DFT results

Q: What does r2SCAN give for Nb3In (space group P4/mmm)?
A: The density is 8.67 g/cm³, the cohesive energy is 5.51 eV/atom and the states at Fermi level is 0.542 per eV per atom.

Q: What does HSE06 give for Li2AgTaTe4 (space group P-42m) (temperature: 300)?
A: The lattice thermal conductivity in its best direction at 300 K by the Boltzmann equation in HSE06 is 2.69 W/(m K), the mean lattice thermal conductivity with one isotope of each element at 300 K by the Boltzmann equation in HSE06 is 1.74 W/(m K), the share of the heat-carrying phonons' scattering that is by four-phonon collisions in HSE06 at 300 K is 36 %, the free path beyond which half of the heat is carried at 300 K by the Boltzmann equation in HSE06 is 59.7 nm, the lattice thermal conductivity along a at 300 K by the Boltzmann equation in HSE06 is 1.25 W/(m K) and the lattice thermal conductivity along b at 300 K by the Boltzmann equation in HSE06 is 1.25 W/(m K).